First-principles data

With DFT-r2SCAN, we obtain for ErAcNpO6 (P-31c) an E(VB) − E(VB−1) in the spin channel of the valence-band maximum of 0.00 eV and an energy distance to the opposite-spin VBM of 0.70 eV.
With r2SCAN+U, we obtain for NaLi2Fe(CO3)(PO4) (P21) an E(VB) − E(VB−1) in the spin channel of the valence-band maximum of 0.01 eV.
Calculations on Cs<sub>2</sub>NbI<sub>4</sub>Cl<sub>2</sub> (I4/mmm) with r2SCAN+rVV10 yield an E(VB) − E(VB−1) in the spin channel of the valence-band maximum of 0.67 eV.
With DFT-r2SCAN, we obtain for AlCm<sub>3</sub>S<sub>6</sub> (Cmc2<sub>1</sub>) an E(VB) − E(VB−1) in the spin channel of the valence-band maximum of 0.00 eV.
With r2SCAN+U+rVV10, we obtain for MnInBrCl<sub>2</sub> (P2<sub>1</sub>/m) an E(VB) − E(VB−1) in the spin channel of the valence-band maximum of 0.01 eV.
Calculations on Ba<sub>2</sub>Fe<sub>3</sub>HP<sub>6</sub>O<sub>22</sub> (P-1) with r2SCAN+U yield an E(VB) − E(VB−1) in the spin channel of the valence-band maximum of 0.02 eV.
With DFT-r2SCAN, we obtain for Ca<sub>2</sub>YRuO<sub>6</sub> (Pc) an E(VB) − E(VB−1) in the spin channel of the valence-band maximum of 0.00 eV.
With DFT-r2SCAN, we obtain for NaLiNpS3 (P21/m) an E(VB) − E(VB−1) in the spin channel of the valence-band maximum of 0.00 eV.
With r2SCAN+U+rVV10, we obtain for Rb<sub>2</sub>NiBr<sub>2</sub>Cl<sub>2</sub> (Cmmm) an E(VB) − E(VB−1) in the spin channel of the valence-band maximum of 0.28 eV.
Calculations on FrZnCmS<sub>3</sub> (Cmcm) with r2SCAN+rVV10 yield an E(VB) − E(VB−1) in the spin channel of the valence-band maximum of 0.00 eV.
With DFT-r2SCAN, we obtain for Na<sub>3</sub>Np<sub>2</sub>NbN<sub>6</sub> (P-1) an E(VB) − E(VB−1) in the spin channel of the valence-band maximum of 0.00 eV.
With r2SCAN+rVV10, we obtain for Cu(NH3)2CO3 (P21/c) an E(VB) − E(VB−1) in the spin channel of the valence-band maximum of 0.00 eV.
With r2SCAN+U, we obtain for lukechangite-(Ce) (Na<sub>3</sub>Ce<sub>2</sub>(CO<sub>3</sub>)<sub>4</sub>F) an E(VB) − E(VB−1) in the spin channel of the valence-band maximum of 0.00 eV and an energy distance to the opposite-spin VBM of 1.57 eV.
Calculations on K<sub>3</sub>PuSi<sub>2</sub>O<sub>7</sub> (Cmcm) with DFT-r2SCAN yield an E(VB) − E(VB−1) in the spin channel of the valence-band maximum of 0.00 eV.
With DFT-r2SCAN, we obtain for Rb<sub>4</sub>RhO<sub>5</sub> (I4) an E(VB) − E(VB−1) in the spin channel of the valence-band maximum of 0.07 eV.
With r2SCAN+rVV10, we obtain for Li<sub>2</sub>CuPuCl<sub>8</sub> (P-1) an E(VB) − E(VB−1) in the spin channel of the valence-band maximum of 0.00 eV.